Calculated properties

Formula; Case; Method; Remark; Lowest-formation-energy charge state with the Fermi level at the valence band edge of amorphous Al2O3 [e]; q at E_F = E_CBM of amorphous Al2O3 [e]
an O vacancy with added F near the interface of amorphous Al2O3 on amorphous SiO2; 1.7 Å into the amorphous SiO2 from interface 1; r²SCAN; "one site in one model; shallow levels aren't counted; includes a wider rearrangement of the stack"; 1; -1